| Compound | Symmetry | Case | Functional | Remark | Result |
|---|---|---|---|---|---|
| SiH3Cl on the Si-terminated (110) surface of Mo3Si precovered with 17.7 Mo/nm² | - | A = 1.35 nm² | rev-vdW-DF2 | this method missed its lab check on clean surfaces; an adsorbed state may be short-lived; it may split as it lands | chemisorption or physisorption energy (negative if bound) -0.84 eV |
| ordered Hf0.5Zr0.5O2 | Cmmm | substitutional Pd on the Hf site | r²SCAN with HSE06 band edges | a further charge may be stable | highest stable charge state 0.00 e; lowest stable charge state -4 e |
| cubic Ir (iridium) | Fm-3m | Ru randomly substituted for Ir, concentration of 5.8 per 100 host sites | PBEsol | - | typical Ru–Ru NN distance 3.45 Å; typical interatomic distance from ruthenium to the closest iridium atom 2.69 Å; typical Ir–Ir NN distance 2.70 Å |
| a-SiOₓ (x = 1.75, Si40O70 model) | - | reaction Si-O + HCl → Si-Cl + H-O of one molecule with one Si-O bond, one bond picked for low TS energy, r = 1.65 Å, attacked Si coordination: 3 O + 1 Si, leaving O coordination: 2 Si, angle at leaving atom: 135° | r²SCAN+rVV10 | this method missed its lab check on reaction energies; the glass is a bond-switching model | ΔE_rxn (vs. free molecule + empty glass, negative = favourable) -0.24 eV |